Compound	Symmetry	Case	Functional	Average DOS within approximately ±0.2 eV of the Fermi level [states/eV per atom]
NiCoB2	P21/m	under uniaxial strain of -0.5% in the [100] direction	vdW-DF	0.491